First-principles data

## Ca2RhSi (Amm2)
PET-OMAD-S (machine-learned potential) results
bulk modulus: 50 GPa